Calculations on MnFeCo2Ni4 (Pmm2, no. 25) (ε_biax = +1% in the (010) plane) with MEAM (force field) yield an energy relative to the unstrained cell of 1.468 meV/atom and a mean in-plane stress, positive in tension of 2.044 GPa.

Calculations on Sn4S3SeTe4 (P3m1, no. 156) ([11-20], [1-100] shear strain component = +3.6%) with PBE+D3(BJ) yield an energy relative to the unstrained cell of 1.572 meV/atom and a shear stress of 0.505 GPa.

Calculations on Ni3Sn2Bi2 (C2/m) (+1.5% biaxial strain in the (001) plane) with PET-OMAD-S (machine-learned potential) yield an energy relative to the unstrained cell of 2.983 meV/atom and a mean in-plane stress, positive in tension of 1.656 GPa.

Calculations on V3Pb (P6_3/mmc, no. 194) (ε_biax = -1% in the (0001) plane) with PET-OMat-S (machine-learned potential) yield an energy relative to the unstrained cell of 1.982 meV/atom and a mean in-plane stress, positive in tension of -1.965 GPa.

With PET-OMat-S+D3(BJ) (machine-learned potential), we obtain for Hf3ZrO8 (Pmm2, no. 25) (ε_biax = -1.5% in the (010) plane) an energy relative to the unstrained cell of 4.779 meV/atom and a mean in-plane stress, positive in tension of -4.715 GPa.

With GFN1-xTB (tight binding), we obtain for Ge5Si (Imm2, no. 44) (ε_biax = -0.5% in the (001) plane) an energy relative to the unstrained cell of 0.435 meV/atom and a mean in-plane stress, positive in tension of -0.564 GPa.

With CHGNet 0.3.0 (machine-learned potential), we obtain for Fe3TlTe3 (P63/m) (+0.8% uniaxial strain along [0001]) an energy relative to the unstrained cell of 0.219 meV/atom and a uniaxial stress, positive in tension of 0.307 GPa.

With rigid-ion Morse (force field), we obtain for TiSiO4 (P2) (-3% uniaxial strain along [001]) an energy relative to the unstrained cell of 2.665 meV/atom and a uniaxial stress, positive in tension of -1.769 GPa.